DFT results

Within DFT-PBE, TiTa$_2$Si$_6$ in C222 is found to have a lowest optical phonon at the zone centre (negative if imaginary) of 102.2 cm⁻¹.
HfTa$_4$C$_5$ in C2/m was studied in PET-MAD-S 1.6 (machine-learned potential), where its lowest optical phonon at the zone centre (negative if imaginary) equals 81.07 cm⁻¹.
Within SevenNet-0 (machine-learned potential), SrLa in P$\bar{6}$m2 is found to have a lowest optical phonon at the zone centre (negative if imaginary) of 30.66 cm⁻¹.
ordered BiSbSe$_{1.5}$Te$_{1.5}$ in Pm was studied in PET-MAD-S 1.6+D3(BJ) (machine-learned potential), where its lowest optical phonon at the zone centre (negative if imaginary) equals 32.56 cm⁻¹.
Within DFT-r2SCAN, Na$_4$MgTe$_2$Cl$_2$ in I4/mmm is found to have a lowest optical phonon at the zone centre (negative if imaginary) of 45.80 cm⁻¹.
In2AlPSb2 in P3m1 was studied in PET-MAD-S 1.6 (machine-learned potential), where its lowest optical phonon at the zone centre (negative if imaginary) equals 31.47 cm⁻¹.
HfTiN in Cmmm was studied in DFT-PBEsol, where its lowest optical phonon at the zone centre (negative if imaginary) equals 55.64 cm⁻¹.
Mn2SbBi in P-6m2 was studied in SevenNet-0 (machine-learned potential), where its lowest optical phonon at the zone centre (negative if imaginary) equals 77.85 cm⁻¹.
Within DFT-PBEsol, ordered Mg$_{0.2}$Zn$_{0.8}$S$_{0.2}$Se$_{0.8}$ in R3m is found to have a lowest optical phonon at the zone centre (negative if imaginary) of 33.59 cm⁻¹.
Tl2VCS in P-6m2 was studied in DFT-PBEsol, where its lowest optical phonon at the zone centre (negative if imaginary) equals 34.66 cm⁻¹.
ZrWC$_2$ in P$\bar{6}$m2 was studied in PET-OMAD-S (machine-learned potential), where its lowest optical phonon at the zone centre (negative if imaginary) equals 147.9 cm⁻¹.
Within DFT-PBEsol, Ni$_2$ZnGa in P4/mmm is found to have a lowest optical phonon at the zone centre (negative if imaginary) of 165.7 cm⁻¹.
BaCoNiAs$_2$ in I$\bar{4}$m2 was studied in PET-OMat-S (machine-learned potential), where its lowest optical phonon at the zone centre (negative if imaginary) equals 83.11 cm⁻¹.
Within PET-OMat-S+D3(BJ) (machine-learned potential), In3Ga3Se4Te2 in Cm is found to have a lowest optical phonon at the zone centre (negative if imaginary) of 37.07 cm⁻¹.
Within MACE-MPA-0+D3(BJ) (machine-learned potential), PbCdTe$_2$ in R3m (remark: doubtful: it relaxed to a cell whose proportions differ from the given one's by over 8%) is found to have a lowest optical phonon at the zone centre (negative if imaginary) of 24.01 cm⁻¹.
Within DFT-PBEsol, TaVN$_2$ in Imm2 is found to have a lowest optical phonon at the zone centre (negative if imaginary) of 285.8 cm⁻¹.
ordered TaAs$_{0.5}$P$_{0.5}$ in Imm2 was studied in SevenNet-l3i5 (machine-learned potential), where its lowest optical phonon at the zone centre (negative if imaginary) equals 103.0 cm⁻¹.
TiHfCN in P4/mmm was studied in PET-MAD-S 1.6 (machine-learned potential), where its lowest optical phonon at the zone centre (negative if imaginary) equals 197.4 cm⁻¹.
CoNiCu in I4mm was studied in EAM (force field), where its lowest optical phonon at the zone centre (negative if imaginary) equals 165.9 cm⁻¹.
WMoC in P2$_1$/c was studied in DFT-PBE, where its lowest optical phonon at the zone centre (negative if imaginary) equals 110.4 cm⁻¹.
ordered In$_{0.5}$Ga$_{0.5}$Se in P6$_3$mc was studied in SevenNet-l3i5+D3(BJ) (machine-learned potential), where its lowest optical phonon at the zone centre (negative if imaginary) equals 16.96 cm⁻¹.
ordered RuGe$_{0.5}$Si$_{0.5}$ in P2$_1$ was studied in DFT-PBE, where its lowest optical phonon at the zone centre (negative if imaginary) equals 131.6 cm⁻¹.
Within DFT-PBEsol, RbTiPBr$_2$ in P$\bar{6}$m2 is found to have a lowest optical phonon at the zone centre (negative if imaginary) of 67.48 cm⁻¹.
Ge$_3$C in P3m1 was studied in DFT-PBEsol, where its lowest optical phonon at the zone centre (negative if imaginary) equals 49.44 cm⁻¹.